Formula & Space group & Method & Computed band gap of a free layer [eV] \\
\hline
Sb$_2$AsSe$_2$ & R$\bar{3}$m, rhombohedral & r2SCAN+D4 & 0.00 \\